1. tetragonal Hf2CrSi2 (P4/mbm), point defect W(Cr), substitution level 1/6: HSE06 substitution energy -1.3 eV
2. rhombohedral Li2MgMnF6 (R3), point defect Cd(Li) (site 1 of 2), substitution level 1/8: r2SCAN+rVV10 substitution energy 5.1 eV
3. hexagonal V5BGe3 (P6_3/mcm), point defect Cr(V) (8-fold site), substitution level 1/20: GGA-PBEsol substitution energy 0.7 eV
4. rhombohedral Au5Sn (R32), point defect Nb(Au) (next to 10 Au and 2 Sn), substitution level 1/20: r²SCAN substitution energy 0.2 eV
5. monoclinic In2HfSiO7 (Cm), point defect Ge(In), substitution level 1/6: GGA-PBEsol substitution energy 1.5 eV
6. rhombohedral Ca2RuZn3 (R-3m), point defect Sr(Ca), substitution level 1/8: r²SCAN substitution energy 0.6 eV
7. monoclinic Nb2TiC3 (C2/m), point defect O(C) (site 1 of 2), substitution level 1/18: HSE06 substitution energy -3.2 eV
8. monoclinic Sn2GeSi3N8 (C2/m), point defect Sb(Si) (6-fold site), substitution level 1/6: HSE06 (remark: doubtful: it includes the strain energy of another functional's geometry) substitution energy 4.9 eV
9. wurtzite BP (P63mc), Cl substituting for P, 1 in 36: r2SCAN+D3(BJ)-ATM substitution energy 4.9 eV
10. WSTe (P1), As substituting for Te (site 1 of 4), 1 in 8: rVV10 (remark: doubtful: it relaxed to a cell whose proportions differ from the given one's by over 8%) substitution energy 0.3 eV
11. PdCoO2 delafossite, point defect Zr(Pd), substitution level 1/7: HSE06 substitution energy -3.4 eV
12. tetragonal TaNb2Rh3 (P4/mmm), point defect W(Ta), substitution level 1/4: MACE-MPA-0 (machine-learned potential) substitution energy 0.8 eV
13. orthorhombic GeSi6C (Amm2), point defect Bi(Ge), substitution level 1/4: SCAN+rVV10 (remark: doubtful: it includes the strain energy of another functional's geometry) substitution energy 1.9 eV
14. orthorhombic In3Ga2AlAs6 (Pmm2), point defect Ge(Ga), substitution level 1/4: optB86b-vdW (remark: doubtful: it includes the strain energy of another functional's geometry) substitution energy 1.0 eV
15. Ba2CuGa3Ge4 (C222), Si substituting for Ga (4-fold site), 1 in 9: r²SCAN substitution energy 0.8 eV
16. SC16 gallium(III) arsenide, point defect Te(Ga), substitution level 1/32: MS0 (remark: doubtful: it includes the strain energy of another functional's geometry) substitution energy 1.8 eV
17. monoclinic La3GeSe2 (C2/m), point defect Si(Ge), substitution level 1/5: SevenNet-l3i5 (machine-learned potential) substitution energy 0.4 eV
18. rhombohedral ScZr2Rh4Zn (R-3m), point defect Au(Zn), substitution level 1/4: r2SCAN+rVV10+SOC (remark: doubtful: it includes the strain energy of another functional's geometry) substitution energy 0.1 eV
19. orthorhombic PdSn5 (Fmmm), point defect Co(Pd), substitution level 1/4: BEEF-vdW (remark: doubtful: it includes the strain energy of another functional's geometry) substitution energy 1.3 eV
20. Y8GaTe4S3 (R-3m), P substituting for Te (site 1 of 2), 1 in 8: r²SCAN substitution energy -0.4 eV
21. pyrite-type palladium pernitride (Pa-3), point defect Al(Pd), substitution level 1/16: r²SCAN (remark: doubtful) substitution energy -1.5 eV
22. Nb2CSe2, P substituting for C in a sheet, 1 in 9: GGA-PBEsol substitution energy 0.3 eV
23. zinc-blende aluminum antimonide, point defect Ge(Al), substitution level 1/27: PET-OMat-S (machine-learned potential) substitution energy 0.8 eV
24. tetragonal V2Ir3Zn (P4/mmm), point defect Au(Zn), substitution level 1/4: rev-vdW-DF2 (remark: doubtful: it includes the strain energy of another functional's geometry) substitution energy 1.1 eV